Computed values

MgTaCo2 (Fm-3m), on the lattice of MgTaRu2
functional: HSE06 hybrid DFT
largest spin moment on one atom: 1.692 μB